Simulation summary

Formula  Symmetry  System  Theory  Result
TiCo2NiSi2  No. 31  -  PBEsol  volume 12 Å³/atom
Mn2AlSi  No. 139  (100) facet, 3.7 Å thick  AM05  work function 4.2 eV